DFT results

[LDA on r2SCAN+rVV10 geometries] slab model of the tetragonal HfO2 (101) surface (P42/nmc, free-standing, 6 cation layers), indexed on a 3.6 × 3.6 × 5.2 Å cell, 1×2 cell, bare, doped with 2 Al for Hf and 1 O vacancy per 89 Å² cell, dopants in the outermost cation layer (remark: not checked against measurements): energy of solution with corundum consumed and monoclinic HfO2 released = 0.689 eV per Al, ΔE_vac(doped) − ΔE_vac(undoped) with ΔE_vac taken as dopant-side face minus far face = -0.13 eV